First-principles data

Formula & Symmetry & Case & Functional & Remark & Result \\
\hline
zircon-type HfSiO4 & - & Ti_Hf, charge -2, spin 1, about Cs symmetry, nucleus: O with 1 Si at 1.60 Å, 1 Hf at 2.15 Å and 1 Ti at 2.19 Å, 2.19 Å from the atom with the most spin, mean of 2 alike & HSE & - & isotropic ¹⁷O hyperfine coupling a 1.59 MHz; axial ¹⁷O hyperfine coupling b (A∥ = a + 2b) 0.45 MHz; quadrupole coupling eQVzz/h of ¹⁷O -2.81 MHz; field-gradient asymmetry η 0.71; net spin on the atom (in its Voronoi cell) 0.024 electrons; net s spin on the atom (in its PAW sphere) -0.001 electrons \\
corundum (Al2O3) & - & Rh_Al, charge -3, spin 1/2, about C1 symmetry, nucleus: O with 3 Al at 1.77 to 1.87 Å and 1 Rh at 2.06 Å, 2.06 Å from the atom with the most spin & HSE & this charge is never the stable one & isotropic ¹⁷O hyperfine coupling a -2.65 MHz; axial ¹⁷O hyperfine coupling b (A∥ = a + 2b) -4.29 MHz; quadrupole coupling eQVzz/h of ¹⁷O -1.72 MHz; field-gradient asymmetry η 0.32; net spin on the atom (in its Voronoi cell) 0.026 electrons; net p spin on the atom (in its PAW sphere) 0.010 electrons \\
monoclinic HfO2 & No. 14 & S_O–V_O complex, charge +1, spin 1/2, on the O site with 3 Hf at a mean 2.08 Å and the O site with 3 Hf at a mean 2.08 Å, about C1 symmetry, nucleus: O with 4 Hf at 2.10 to 2.29 Å, 2.15 Å from the atom with the most spin & HSE & - & isotropic ¹⁷O hyperfine coupling a -8.29 MHz; axial ¹⁷O hyperfine coupling b (A∥ = a + 2b) -4.01 MHz; quadrupole coupling eQVzz/h of ¹⁷O 0.80 MHz; field-gradient asymmetry η 0.53; net spin on the atom (in its Voronoi cell) 0.063 electrons; net s spin on the atom (in its PAW sphere) 0.001 electrons \\
rutile GeO2 & No. 136 & Al_Ge–N_O complex, charge +1, spin 1/2, about C1 symmetry, nucleus: O with 3 Ge at 1.88 to 1.92 Å, 2.98 Å from the atom with the most spin & HSE & this charge is never the stable one & isotropic ¹⁷O hyperfine coupling a -2.14 MHz; axial ¹⁷O hyperfine coupling b (A∥ = a + 2b) -1.71 MHz; quadrupole coupling eQVzz/h of ¹⁷O 8.01 MHz; field-gradient asymmetry η 0.29; net spin on the atom (in its Voronoi cell) 0.009 electrons; net p spin on the atom (in its PAW sphere) 0.007 electrons \\
cubic Y2O3 & Ia-3 & Ge on Y's site next to interstitial O, charge +2, spin 1/2, on the Y site with 6 O at a mean 2.28 Å, about C1 symmetry, nucleus: O with 1 O at 1.44 Å, 1 Ge at 1.92 Å and 2 Y at 2.54 to 2.68 Å, part of the defect, 2.58 Å from the atom with the most spin & r2SCAN on HSE06 geometries & in a test radical the isotropic part was over 25% off the all-electron value & isotropic ¹⁷O hyperfine coupling a -18.8 MHz; axial ¹⁷O hyperfine coupling b (A∥ = a + 2b) -18.0 MHz \\
monoclinic ZrO2 & P21/c & C on O's site next to Nb on Zr's site, charge -2, spin 1/2, on the O site with 4 Zr at a mean 2.21 Å, about C1 symmetry, nucleus: O with 2 Zr at 2.03 to 2.12 Å and 1 Nb at 2.11 Å, 2.11 Å from the atom with the most spin & PBEsol on HSE06 geometries & - & isotropic ¹⁷O hyperfine coupling a 3.36 MHz; axial ¹⁷O hyperfine coupling b (A∥ = a + 2b) -1.27 MHz; quadrupole coupling eQVzz/h of ¹⁷O -1.09 MHz; net spin on the atom (in its Voronoi cell) 0.024 electrons \\
antiferrodistortive TiSrO3 & - & Mn_Ti, charge -2, spin 5/2, about Ci symmetry, nucleus: O with 1 Ti at 1.81 Å, 1 Mn at 2.08 Å and 4 Sr at 2.66 to 2.85 Å, 2.08 Å from the atom with the most spin, mean of 6 alike & DD-PBE0 on HSE06 geometries & some of the distortion may be the host's own & isotropic ¹⁷O hyperfine coupling a -9.94 MHz; axial ¹⁷O hyperfine coupling b (A∥ = a + 2b) -1.00 MHz; net spin on the atom (in its Voronoi cell) 0.045 electrons \\
A-La2O3 & - & Y_La–O_i complex, charge -1, spin 1/2, about Cs symmetry, nucleus: O with 4 La at 2.28 to 2.44 Å and 1 O at 2.51 Å, 2.51 Å from the atom with the most spin & HSE & this charge is never the stable one & isotropic ¹⁷O hyperfine coupling a -6.16 MHz; axial ¹⁷O hyperfine coupling b (A∥ = a + 2b) -4.29 MHz; quadrupole coupling eQVzz/h of ¹⁷O 1.09 MHz; field-gradient asymmetry η 0.66; net spin on the atom (in its Voronoi cell) 0.022 electrons; net s spin on the atom (in its PAW sphere) 0.001 electrons \\
HfZrO4 & Pc & Si on Hf's site next to Sr on Hf's site, polar orthorhombic phase, Hf and Zr in alternate (001) planes, charge -1, spin 1/2, about C1 symmetry, nucleus: O with 1 O at 2.07 Å, 1 Hf at 2.14 Å and 2 Zr at 2.15 to 2.27 Å, with the most spin & PBEsol on HSE06 geometries & this charge is never the stable one & isotropic ¹⁷O hyperfine coupling a -54.3 MHz; axial ¹⁷O hyperfine coupling b (A∥ = a + 2b) -78.7 MHz; quadrupole coupling eQVzz/h of ¹⁷O -7.68 MHz; net spin on the atom (in its Voronoi cell) 0.504 electrons \\
periclase (MgO) & - & Ga_Mg–N_O complex, charge +1, spin 1/2, about C2v symmetry, nucleus: O with 6 Mg at 2.08 to 2.11 Å, 3.04 Å from the atom with the most spin, mean of 4 alike & DD-PBE0 on HSE06 geometries & - & isotropic ¹⁷O hyperfine coupling a -0.52 MHz; axial ¹⁷O hyperfine coupling b (A∥ = a + 2b) -1.28 MHz; quadrupole coupling eQVzz/h of ¹⁷O 0.14 MHz; net spin on the atom (in its Voronoi cell) 0.005 electrons \\
anatase TiO2 & I41/amd & Zn on Ti's site, charge -1, spin 1/2, about C2v symmetry, nucleus: O with 3 Ti at 1.92 to 1.99 Å, 2.7 Å from the atom with the most spin, mean of 4 alike & r2SCAN on HSE06 geometries & this charge is never the stable one; in a test radical the isotropic part was over 25% off the all-electron value & isotropic ¹⁷O hyperfine coupling a -11.5 MHz; axial ¹⁷O hyperfine coupling b (A∥ = a + 2b) -7.88 MHz \\
zircon (ZrSiO4) & - & F_O–La_Zr complex, charge -1, spin 1/2, about Cs symmetry, nucleus: O with 1 Si at 1.61 Å and 2 Zr at 2.18 to 2.21 Å, 2.21 Å from the atom with the most spin, mean of 2 alike & HSE & this charge is never the stable one & isotropic ¹⁷O hyperfine coupling a 6.06 MHz; axial ¹⁷O hyperfine coupling b (A∥ = a + 2b) -2.00 MHz; quadrupole coupling eQVzz/h of ¹⁷O -2.73 MHz; field-gradient asymmetry η 0.87; net spin on the atom (in its Voronoi cell) 0.042 electrons; net s spin on the atom (in its PAW sphere) -0.001 electrons \\